{"formula": "TaLiI₆", "sg": "C2/m", "xc": "rev-vdW-DF2", "average volume per atom [Å^3/atom]": 36}
{"formula": "C₁₂H₂₈NiP₂Se₄", "sg": "P2₁/c", "case": "at 3 GPa", "xc": "DFT-LDA", "conduction-band effective mass [m0]": 2.01}